| formula | symmetry | functional | result |
|---|---|---|---|
| I7Li3Pa | #8 | r2SCAN+rVV10 shifted to the HSE06 gap | onset of direct absorption at 1 per μm 4.33 eV; computed onset above band gap 1.10 eV; onset of direct absorption at 10 per μm 5.14 eV; direct absorption at 589 nm 0.00 per μm; efficiency of an ideal solar cell 0.5 μm thick by direct absorption 0.1 % |
| HfPtCu | Cmcm | r2SCAN meta-GGA | plasma frequency 4.70 eV; rms Fermi velocity 6.26 ×10⁵ m/s; resistivity times mean free path 15.1 ×10⁻¹⁶ Ω m²; lowest plasma frequency 3.16 eV; highest plasma frequency 5.78 eV; resistivity times mean free path along best axis 10.7 ×10⁻¹⁶ Ω m² |
| AgBaSSe2Y | #63 | r2SCAN+rVV10 shifted to the HSE06 gap | refractive index at long wavelengths 2.52; electronic permittivity 6.33; refractive index at 589 nm 2.69; birefringence at long wavelengths 0.048; birefringence at 589 nm 0.065; onset of direct absorption at 1 per μm 2.71 eV |
| C11H12OS2 | P-1 | r2SCAN+rVV10 | electrons per atom (filled shells, C 2p) 2.8; band centre from the valence band top (filled shells, C 2p) -4.84 eV; electrons per atom (filled shells, H 1s) 0.7; band centre from the valence band top (filled shells, H 1s) -5.65 eV; electrons per atom (filled shells, O 2p) 4.6; band centre from the valence band top (filled shells, O 2p) -5.29 eV |
| Y3Fe4CmO12 | Pm | r2SCAN+U shifted to the HSE06 gap | refractive index at long wavelengths 2.19; electronic permittivity 4.81; refractive index at 589 nm 2.27; birefringence at long wavelengths 0.042; birefringence at 589 nm 0.049; Abbe number 20 |
| Ga4NiPt3Y2 | #115 | r2SCAN meta-GGA | sizes of spin moments (with spin-orbit coupling, Ni) 0.45 μB |
| AuZn | #141 | r2SCAN meta-GGA | interband ε2 (3 eV) 11; interband ε2 (5 eV) 3.7 |
| Ti8CuBi2 | C2/m | r2SCAN meta-GGA | plasma frequency 1.47 eV; rms Fermi velocity 1.45 ×10⁵ m/s; resistivity times mean free path 35.8 ×10⁻¹⁶ Ω m²; lowest plasma frequency 1.21 eV; highest plasma frequency 1.61 eV; resistivity times mean free path along best axis 30.3 ×10⁻¹⁶ Ω m² |
| Co(AsF3)2(AsF6)2 | P21/c | r2SCAN+U+rVV10 | shear modulus 12.0 GPa; Young's modulus 30.1 GPa; Poisson ratio 0.26; density 3.77 g/cm³; hydrostatic bulk modulus 20.0 GPa; universal anisotropy index 0.55 |
| AmAt6Cs2Li | #225 | r2SCAN+rVV10 | electrons per atom (filled shells, Cs 5p) 6.0; band centre from the valence band top (filled shells, Cs 5p) -8.19 eV; electrons per atom (filled shells, Am 6d) 2.0; band centre from the valence band top (filled shells, Am 6d) -3.41 eV; electrons per atom (filled shells, Am 5f) 6.4; band centre from the valence band top (filled shells, Am 5f) -0.95 eV |
| Cs2I5PaTe | #107 | HSE06 hybrid DFT | computed band gap 2.0 eV |
| InNi2Sc | #51 | r2SCAN meta-GGA | colour CIELAB (L*) 80; colour CIELAB (a*) 0.00; colour CIELAB (b*) 3; colour CIELAB (C*) 3 |